According to RPBE//r2SCAN+rVV10, a neutral Sb atom on Si's site in adsorbate-free Si(001)-(2×1) strained biaxially by −1.5% in the surface plane (2.29 nm² cell) (remark: r2SCAN+rVV10 missed its lab check; may include the trapping of the dopant's carrier) has an energy change on moving the atom from the ninth layer to the top layer of -1.70 eV, an E_seg, 9th → 2nd layer (negative if favorable) of -0.46 eV, a segregation energy from the ninth to the third atomic layer (between the dimer rows), negative if favourable of -0.33 eV, an E(layer 3, under a dimer row) − E(layer 9) of -0.16 eV, an E(layer 4, between dimer rows) − E(layer 9) of -0.31 eV and a ΔE(9→4) under a dimer row, negative when favorable of -0.18 eV.
According to r2SCAN+rVV10, a neutral Sb atom on Ge's site in bare germanium (001) wafer surface, 2×1 reconstructed (1.28 nm² cell) (remark: this method missed its lab check) has an energy change on moving the atom from the ninth layer to the top layer of -1.22 eV, an E_seg, 9th → 2nd layer (negative if favorable) of -0.60 eV, a segregation energy from the ninth to the third atomic layer (between the dimer rows), negative if favourable of -0.42 eV, an E(layer 3, under a dimer row) − E(layer 9) of -0.37 eV, an E(layer 4, between dimer rows) − E(layer 9) of -0.36 eV and a ΔE(9→4) under a dimer row, negative when favorable of -0.32 eV.
At the rev-vdW-DF2//r2SCAN+rVV10 level, a neutral Sn atom on Si's site in Cl-covered Si(001)-2×1 (2.36 nm² cell) (remark: r2SCAN+rVV10 missed its lab check) shows an energy change on moving the atom from the ninth layer to the top layer of -0.12 eV, an E_seg, 9th → 2nd layer (negative if favorable) of -0.12 eV, a segregation energy from the ninth to the third atomic layer (between the dimer rows), negative if favourable of -0.21 eV, an E(layer 3, under a dimer row) − E(layer 9) of 0.03 eV, an E(layer 4, between dimer rows) − E(layer 9) of -0.18 eV and a ΔE(9→4) under a dimer row, negative when favorable of 0.12 eV.
According to HSE06-D3(BJ)//r2SCAN+rVV10, a neutral C atom on Si's site in H-terminated Si(001)-(2×1) under −1.5% in-plane strain (2.29 nm² cell) (remark: r2SCAN+rVV10 missed its lab check) has an energy change on moving the atom from the ninth layer to the top layer of -0.92 eV, an E_seg, 9th → 2nd layer (negative if favorable) of -0.54 eV, a segregation energy from the ninth to the third atomic layer (between the dimer rows), negative if favourable of 0.37 eV, an E(layer 3, under a dimer row) − E(layer 9) of -0.60 eV, an E(layer 4, between dimer rows) − E(layer 9) of 0.27 eV and a ΔE(9→4) under a dimer row, negative when favorable of -0.45 eV.
According to HSE06-D3(BJ)//r2SCAN+rVV10, a neutral As atom on Si's site in bare silicon (001) wafer surface, 2×1 reconstructed (2.36 nm² cell) (remark: r2SCAN+rVV10 missed its lab check; its electronic state is in doubt) has an energy change on moving the atom from the ninth layer to the top layer of -1.31 eV, an E_seg, 9th → 2nd layer (negative if favorable) of -0.36 eV, a segregation energy from the ninth to the third atomic layer (between the dimer rows), negative if favourable of -0.08 eV, an E(layer 3, under a dimer row) − E(layer 9) of -0.34 eV, an E(layer 4, between dimer rows) − E(layer 9) of -0.13 eV and a ΔE(9→4) under a dimer row, negative when favorable of -0.44 eV.
According to HSE06-D3(BJ)//r2SCAN+rVV10, a neutral Si atom on Ge's site in bare germanium (001) wafer surface, 2×1 reconstructed (1.28 nm² cell) (remark: r2SCAN+rVV10 missed its lab check) has an energy change on moving the atom from the ninth layer to the top layer of 0.22 eV, an E_seg, 9th → 2nd layer (negative if favorable) of 0.06 eV, a segregation energy from the ninth to the third atomic layer (between the dimer rows), negative if favourable of 0.04 eV, an E(layer 3, under a dimer row) − E(layer 9) of -0.03 eV, an E(layer 4, between dimer rows) − E(layer 9) of 0.04 eV and a ΔE(9→4) under a dimer row, negative when favorable of -0.03 eV.
According to r2SCAN+rVV10, a neutral P atom on Si's site in H-terminated Si(001)-(2×1) under −1.5% in-plane strain (2.29 nm² cell) (remark: this method missed its lab check) has an energy change on moving the atom from the ninth layer to the top layer of 0.26 eV, an E_seg, 9th → 2nd layer (negative if favorable) of 0.00 eV, a segregation energy from the ninth to the third atomic layer (between the dimer rows), negative if favourable of 0.28 eV, an E(layer 3, under a dimer row) − E(layer 9) of -0.11 eV, an E(layer 4, between dimer rows) − E(layer 9) of 0.17 eV and a ΔE(9→4) under a dimer row, negative when favorable of -0.08 eV.
According to r2SCAN+rVV10, a neutral Sn atom on Ge's site in Cl-terminated Ge(001)-(2×1) (1.28 nm² cell) (remark: this method missed its lab check) has an energy change on moving the atom from the ninth layer to the top layer of -0.27 eV, an E_seg, 9th → 2nd layer (negative if favorable) of -0.04 eV, a segregation energy from the ninth to the third atomic layer (between the dimer rows), negative if favourable of -0.18 eV, an E(layer 3, under a dimer row) − E(layer 9) of 0.05 eV, an E(layer 4, between dimer rows) − E(layer 9) of -0.12 eV and a ΔE(9→4) under a dimer row, negative when favorable of 0.09 eV.
At the r2SCAN+rVV10 level, a neutral Al atom on Ga's site in clean GaAs(001)-c(4×4)α surface (1.28 nm² cell) (remark: this method missed its lab check) shows an energy change on moving the atom from the ninth layer to the top layer of 0.20 eV, a segregation energy from the ninth atomic layer to the third atomic layer (negative if favourable) of 0.01 eV, a segregation energy from the ninth atomic layer to the fifth atomic layer (negative if favourable) of 0.00 eV and a segregation energy from the ninth atomic layer to the seventh atomic layer (negative if favourable) of 0.00 eV.
At the RPBE//r2SCAN+rVV10 level, a neutral Pb atom on Si's site in H-terminated Si(001)-(2×1) under −3.0% biaxial strain (2.22 nm² cell) (remark: r2SCAN+rVV10 missed its lab check) shows a segregation energy from the ninth atomic layer to the top atomic layer (negative if favourable) of -0.35 eV, a segregation energy from the ninth atomic layer to the second atomic layer (negative if favourable) of -0.29 eV, a segregation energy from the ninth atomic layer to the third atomic layer (between the dimer rows) (negative if favourable) of -0.28 eV, a segregation energy from the ninth atomic layer to the third atomic layer (under a dimer row) (negative if favourable) of -0.03 eV, a segregation energy from the ninth atomic layer to the fourth atomic layer (between the dimer rows) (negative if favourable) of -0.26 eV and a segregation energy from the ninth atomic layer to the fourth atomic layer (under a dimer row) (negative if favourable) of 0.15 eV.
According to rev-vdW-DF2//r2SCAN+rVV10, a neutral Si atom on Ga's site in clean GaAs(001)-c(4×4)α surface (1.28 nm² cell) (remark: r2SCAN+rVV10 missed its lab check; the reference has a trapped carrier, so it depends on that one's depth) has an energy change on moving the atom from the ninth layer to the top layer of -0.24 eV, a segregation energy from the ninth atomic layer to the third atomic layer (negative if favourable) of -0.62 eV, a segregation energy from the ninth atomic layer to the fifth atomic layer (negative if favourable) of -0.28 eV and a segregation energy from the ninth atomic layer to the seventh atomic layer (negative if favourable) of -0.15 eV.
At the HSE06-D3(BJ)//r2SCAN+rVV10 level, a neutral S atom on Si's site in Cl-covered Si(001)-2×1 (2.36 nm² cell) (remark: r2SCAN+rVV10 missed its lab check; includes a rearrangement of the surface; other bonds change too) shows an energy change on moving the atom from the ninth layer to the top layer of -1.57 eV.
At the HSE06-D3(BJ)//r2SCAN+rVV10 level, a neutral Al atom on Si's site in clean Si(001) 2×1 surface, four-dimer cell (1.18 nm² cell) (remark: r2SCAN+rVV10 missed its lab check; may include the trapping of the dopant's carrier) shows an energy change on moving the atom from the ninth layer to the top layer of -1.43 eV, an E_seg, 9th → 2nd layer (negative if favorable) of -0.77 eV, a segregation energy from the ninth to the third atomic layer (between the dimer rows), negative if favourable of -0.67 eV, an E(layer 3, under a dimer row) − E(layer 9) of -0.90 eV, an E(layer 4, between dimer rows) − E(layer 9) of -0.48 eV and a ΔE(9→4) under a dimer row, negative when favorable of -0.13 eV.
At the HSE06-D3(BJ)//r2SCAN+rVV10 level, a neutral P atom on Ge's site in H-terminated Ge(001)-(2×1) (1.28 nm² cell) (remark: r2SCAN+rVV10 missed its lab check) shows an energy change on moving the atom from the ninth layer to the top layer of -0.22 eV, an E_seg, 9th → 2nd layer (negative if favorable) of -0.24 eV, a segregation energy from the ninth to the third atomic layer (between the dimer rows), negative if favourable of 0.11 eV, an E(layer 3, under a dimer row) − E(layer 9) of -0.30 eV, an E(layer 4, between dimer rows) − E(layer 9) of 0.07 eV and a ΔE(9→4) under a dimer row, negative when favorable of -0.17 eV.
At the r2SCAN+rVV10 level, a neutral Ga atom on Ge's site in H-terminated Ge(001)-(2×1) (1.28 nm² cell) (remark: this method missed its lab check) shows an energy change on moving the atom from the ninth layer to the top layer of 0.23 eV, an E_seg, 9th → 2nd layer (negative if favorable) of 0.15 eV, a segregation energy from the ninth to the third atomic layer (between the dimer rows), negative if favourable of -0.10 eV, an E(layer 3, under a dimer row) − E(layer 9) of 0.29 eV, an E(layer 4, between dimer rows) − E(layer 9) of -0.02 eV and a ΔE(9→4) under a dimer row, negative when favorable of 0.18 eV.
At the rev-vdW-DF2//r2SCAN+rVV10 level, a neutral Ga atom on Si's site in clean Si(001) 2×1 surface, four-dimer cell (1.18 nm² cell) (remark: r2SCAN+rVV10 missed its lab check; may include the trapping of the dopant's carrier) shows an energy change on moving the atom from the ninth layer to the top layer of -0.92 eV, an E_seg, 9th → 2nd layer (negative if favorable) of -0.35 eV, a segregation energy from the ninth to the third atomic layer (between the dimer rows), negative if favourable of -0.21 eV, an E(layer 3, under a dimer row) − E(layer 9) of -0.38 eV, an E(layer 4, between dimer rows) − E(layer 9) of -0.03 eV and a ΔE(9→4) under a dimer row, negative when favorable of -0.09 eV.
According to rev-vdW-DF2//r2SCAN+rVV10, a neutral Al atom on Ge's site in clean Ge(001)-2×1 (1.28 nm² cell) (remark: r2SCAN+rVV10 missed its lab check; may include the trapping of the dopant's carrier) has an energy change on moving the atom from the ninth layer to the top layer of 0.13 eV, an E_seg, 9th → 2nd layer (negative if favorable) of 0.38 eV, a segregation energy from the ninth to the third atomic layer (between the dimer rows), negative if favourable of -0.14 eV, an E(layer 3, under a dimer row) − E(layer 9) of -0.05 eV, an E(layer 4, between dimer rows) − E(layer 9) of -0.06 eV and a ΔE(9→4) under a dimer row, negative when favorable of 0.04 eV.